formula, symmetry, system, observed, theory, remark, result
F8HfSn2, C2/m, -, -, rVV10, doubtful, electron band mass 1.05 m_e
ordered CdS0.8Se0.2, R-3m, "point defect Se_Cd[0] (site 3 of 3), periodic cell with 30 atoms", -, HSE, -, calculated max. energy gap near EF 1.078 eV; calculated E_LUMO − E_HOMO 1.078 eV
AlAsGa7P7, Cm, "point defect Sb_P (site 1 of 7), substituted fraction x = 1/14", -, r²SCAN, -, substitution energy 1.18 eV
Hg3Se2Te3Zn2, Cm, "point defect V_Te[0] (site 3 of 3), 30-atom cell, μi = μi(pure element)", -, MACE-MPA-0 (machine-learned potential), -, formation enthalpy 1.30 eV
Cu6GaZn, P-6m2, "point defect Li_Ga, substituted fraction x = 1/6", -, HISS, -, "near-Fermi-level density of states (DOS, window half-width ≈ 0.4 eV) 0.219 states/eV per atom"
3C-Ag, -, "(311)-oriented surface, film thickness 12.2 Å", Ag (Fm-3m): mean surface energy = 1.14 J/m² (crystal-vapor), r²SCAN, -, surface energy γ 1.08 J m-2
rorisite (CaClF), P4/nmm, "point defect O_Cl, doped at 1 in 8, biaxially strained by +1.2% in the (001) plane", -, GW (G₀W₀@r²SCAN), doubtful, calculated max. energy gap near EF 5.226 eV
Al3HfMn8, P3m1, "point defect Zn_Al (next to 3 Al, 1 Hf and 12 Mn), substituted fraction x = 1/9", -, GGA-PBEsol, -, "near-Fermi-level density of states (DOS, window half-width ≈ 0.4 eV) 1.050 states/eV per atom; electron spin polarization in an energy window around EF 2.00 %; total magnetic moment per cell 1.761 Bohr magnetons; largest local magnetic moment (spin contribution) 0.827 Bohr magnetons"
K3NbSe2Te2, Fmm2, "point defect Te_Se[0], periodic cell with 32 atoms", -, GGA-PBEsol, -, calculated max. energy gap near EF 1.173 eV; calculated E_LUMO − E_HOMO 1.173 eV
Ba2GaPdRh, P4/nmm, -, -, HSE12, -, calculated band-gap energy 0.00 eV
orthorhombic PtSi, Pnma, "(110)-oriented surface, film thickness 6.1 Å", PtSi (Pnma): work function = 5.4 eV (300 K), WC, -, vacuum work function 4.85 eV
BiMn2Te, P-6m2, "point defect Bi_Mn[0], periodic cell with 32 atoms", -, GGA-PBEsol, -, "near-Fermi-level density of states (DOS, window half-width ≈ 0.4 eV) 0.844 states/eV per atom; electron spin polarization in an energy window around EF -45.21 %; total magnetic moment per cell 51.94 Bohr magnetons; largest local magnetic moment (spin contribution) 3.743 Bohr magnetons"
CrMg6NiO8, P4/mmm, "point defect Ni_Mg[0] (site 2 of 3), periodic cell with 32 atoms", -, HSE, -, total magnetic moment per cell 12.89 Bohr magnetons; largest local magnetic moment (spin contribution) 3.509 Bohr magnetons
zircon-type HfO4Si, -, "point defect C_O, substituted fraction x = 1/24", -, GW (G₀W₀@r²SCAN), -, calculated E_LUMO − E_HOMO 3.352 eV
orthorhombic Cu2GeSe3, Imm2, "point defect P_Se (next to 3 Cu and 1 Ge), substituted fraction x = 1/15", -, r²SCAN, -, substitution energy 0.61 eV
C2SiTa, Cm, "(010)-oriented surface, film thickness 6.5 Å", -, HSEsol, -, VBM depth below vacuum 4.28 eV
N2O2Pt, R-3m, "point defect Au_Pt, substituted fraction x = 1/7", -, r²SCAN+rVV10, doubtful, cell parameter along the c axis 23.59 angstrom
CrRh, P4/mmm, "(110) surface, 7.4 Å film", -, v2-sregTM, -, "near-Fermi-level density of states (DOS, window half-width ≈ 0.2 eV) 1.334 states/eV per atom; electron spin polarization in an energy window around EF 52.27 %; largest local magnetic moment (spin contribution) 3.437 Bohr magnetons"
Ge2TaTiZr, Cmmm, -, -, GGA-PBEsol, -, "near-Fermi-level density of states (DOS, window half-width ≈ 0.4 eV) 0.506 states/eV per atom; Hill-averaged shear modulus GH 97.43 GPa; Young's modulus (Voigt–Reuss–Hill average) 243.2 GPa; maximum phonon frequency at Γ (simulation cell) 314.9 cm^-1; energy relative to the composition-weighted average of Ti2TaGe2 and Zr2TaGe2 in their P4/mbm forms 21.60 meV per atom; νH 0.248"
ordered Cd0.5Zn0.5Te, R3m, "point defect Cu_Zn, substituted fraction x = 1/7", -, OFR2, doubtful: it includes the strain energy of another functional's geometry, substitution energy 1.21 eV
HfK2PbSe4, P2/m, "point defect Se_i[0], periodic cell with 32 atoms", -, vdW-DF3-opt1, -, calculated max. energy gap near EF 0.648 eV; calculated E_LUMO − E_HOMO 0.648 eV
InN3Sc4, P63/mmc, "point defect Zr_Sc (3-fold site), substituted fraction x = 1/24", -, PET-MAD-S 1.6 (machine-learned potential), -, substitution energy 0.43 eV
β-MoSi2, -, -, -, optB86b-vdW, -, 50th-percentile optical transition energy 2.865 eV
Cu2La3Ni7, C2/m, "(100)-oriented surface, film thickness 8.2 Å", -, r²SCAN+rVV10, -, surface energy γ 1.64 J m-2
Cd4Hg2S5Se, P3m1, "point defect Bi_Hg (next to 1 S and 3 Se), substituted fraction x = 1/6", -, DFT-LDA, doubtful, substitution energy 1.18 eV
GaNi2O4, I41/amd, "point defect Zn_Ga, substituted fraction x = 1/4", -, GGA-PBEsol, -, "near-Fermi-level density of states (DOS, window half-width ≈ 0.4 eV) 0.473 states/eV per atom; electron spin polarization in an energy window around EF 89.72 %; total magnetic moment per cell 11 Bohr magnetons; largest local magnetic moment (spin contribution) 1.094 Bohr magnetons"
A15 Nb3Sn, Pm-3n, -, -, HSEsol, -, "near-Fermi-level density of states (DOS, window half-width ≈ 0.4 eV) 0.941 states/eV per atom"
In3La3Rh2, P-62m, -, -, GGA-PBEsol, -, bulk elastic modulus 75 GPa
Ag4Sn, I4/m, -, -, HISS, -, "near-Fermi-level density of states (DOS, window half-width ≈ 0.2 eV) 0.209 states/eV per atom"
BaIn2Sb, P4mm, "point defect Sn_In, substituted fraction x = 1/16", -, GGA-PBEsol, -, substitution energy 0.12 eV
ordered Mg0.5Zn0.5O, P-4m2, "(100)-oriented surface, film thickness 14.6 Å", -, HSE, -, mean NN distance 1.942 angstrom; distance between the top and bottom atomic planes of the slab 12.93 angstrom; minimum interatomic distance 1.860 angstrom
ordered CoSi0.5Ge0.5, Cm, -, -, DFT-LDA, -, atomic volume 11.9 Å³/atom